- MgSe$_{2}$ (Pnnm): HLE17 theoretical energy gap 1.64 eV
- InGa2P3 (P3m1), -0.8% biaxial strain in the (0001) plane: DD-PBE0 theoretical energy gap 1.55 eV
- AuPtLa$_{2}$ (R-3m): HSE06 theoretical energy gap 0.00 eV
- RbYIn2Cl6 (R3): LDA theoretical energy gap 3.38 eV
- Sc$_{3}$As$_{2}$S (P-3m1), under biaxial strain of +3.6% in the (0001) plane: PBEsol theoretical energy gap 0.00 eV
- CuYOS (P4/nmm), same cell size and shape as YCuOSe: HSE06 theoretical energy gap 2.51 eV
- BaAl2O4 (P6322): HSE06 theoretical energy gap 5.61 eV [measured: BaAl2O4 (P63): band gap 5.8 eV (approximate)]
- AlB$_{5}$Sb$_{5}$As (Pm): HSE06 theoretical energy gap 1.18 eV
- NaCl-type CdSe, under biaxial strain of +1.2% in the (110) plane: MS2 theoretical energy gap 0.00 eV [measured: unstrained CdSe (phase not stated): band gap 1.7 eV (bulk macrocrystals)]
- GaSnLiF$_{6}$ (P312): optB88-vdW theoretical energy gap 3.97 eV
- W$_{5}$MoNb$_{4}$Al$_{2}$ (Cm): HSEsol theoretical energy gap 0.00 eV
- Rb2AuCl (Cmcm), +1.2% uniaxial strain along [010]: PBEsol theoretical energy gap 0.20 eV
- TlAgSe (Pnma), under biaxial strain of -1.6% in the (010) plane: HSE06 theoretical energy gap 1.05 eV
- InTlCs$_{2}$F$_{6}$ (Fm-3m): DD-RSH-CAM theoretical energy gap 7.43 eV
- Ca4RuN4 (P-1): r2SCAN50 theoretical energy gap 3.64 eV
- orthorhombic SiS$_{2}$, +1.5% [100] uniaxial strain: PBEsol+D3(BJ) (remark: doubtful: it relaxed to a cell whose proportions differ from the given one's by over 8%) theoretical energy gap 2.45 eV